First-principles data

the gas-phase reaction PEt → P + Et
functional: PBE0-D3(BJ)
enthalpy of bond dissociation at 298 K: 262.7 kJ/mol
entropy of reaction at 298 K and 1 bar: 132 J/(mol K)